RPBE gives the interstitially C-doped Σ17 (1 -5 5)/(-7 -1 1) asymmetric GB (61.9°) in CoSi2 (C1, fluorite) (site ranked 97 of 107 by stability with a machine-learned interatomic potential (1 = most stable), 0.99 solute atoms/nm²) (remark: not checked against measurements) a segregation energy ΔE_seg from the energetically preferred site in bulk CoSi2 (negative = attractive) of 1.18 eV.